Task: estimate the r²SCAN result for an O atom (bonded to 3 In and 1 Zn; 3.35 Å from the defect) at interstitial H (charge +1; as a hydroxyl; nearest metals In at 2.6 Å, Zn at 2.6 Å, In at 2.6 Å, In at 2.6 Å and In at 2.7 Å) in amorphous phase of In-Ga-Zn-O with 5:1:3 cation stoichiometry (remark: not checked against measurements; a learned potential made the glass; without the cell's charged background, about 0.2 eV higher per unit of positive charge; with the core hole its sign may differ).
Answer: initial-state O 1s core-level binding energy shift relative to the O average in the defect-free film 0.00 eV and initial-state chemical shift of the O 1s XPS binding energy from the same atom's defect-free value 0.21 eV

Task: estimate the r²SCAN result for an O atom (bonded to 3 Ga; 3.17 Å from the defect) at interstitial H (charge -1; as a hydroxyl; nearest metals Ga at 2.5 Å, Ga at 2.5 Å, Ga at 2.6 Å, Ga at 2.7 Å and Ga at 2.7 Å) in amorphous Ga2O3 (remark: not checked against measurements; a learned potential made the glass; metals trap two of the electrons, and in HSE06 such forms are almost never as stable as charge +1; includes a lasting rearrangement of the glass; without the cell's charged background, about 0.2 eV higher per unit of positive charge; with the core hole its sign may differ).
Answer: initial-state O 1s core-level binding energy shift relative to the O average in the defect-free film 0.38 eV and initial-state chemical shift of the O 1s XPS binding energy from the same atom's defect-free value -0.32 eV

Q: What does r²SCAN give for an O atom (bonded to 1 In, 1 Ga and 1 Zn; 3.24 Å from the defect) at an O vacancy holding one H (charge -1; as H on metal; the missing O was bonded to 2 In, 1 Ga and 1 Zn; nearest metals Zn at 1.9 Å, In at 2.0 Å, In at 2.5 Å, Ga at 2.6 Å and Zn at 3.2 Å) in amorphous phase of In-Ga-Zn-O with 2:1:2 cation stoichiometry (remark: not checked against measurements; a learned potential made the glass; metals trap two of the electrons, and in HSE06 such forms are almost never as stable as charge +1; without the cell's charged background, about 0.2 eV higher per unit of positive charge; with the core hole its sign may differ)?
A: The initial-state O 1s core-level binding energy shift relative to the O average in the defect-free film is 0.04 eV and the initial-state chemical shift of the O 1s XPS binding energy from the same atom's defect-free value is 0.01 eV.

Q: What does r²SCAN give for an O atom (bonded to 4 In; 3.06 Å from the defect) at an O vacancy holding one H (charge +1; as H on metal; the missing O was bonded to 3 In; nearest metals In at 2.0 Å, In at 2.3 Å, In at 2.4 Å, In at 3.1 Å and In at 3.6 Å) in amorphous In-Ga-Zn oxide (In:Ga:Zn = 10:1:1) (remark: not checked against measurements; a learned potential made the glass; without the cell's charged background, about 0.2 eV higher per unit of positive charge; with the core hole its sign may differ)?
A: The initial-state O 1s core-level binding energy shift relative to the O average in the defect-free film is 0.17 eV and the initial-state chemical shift of the O 1s XPS binding energy from the same atom's defect-free value is 0.01 eV.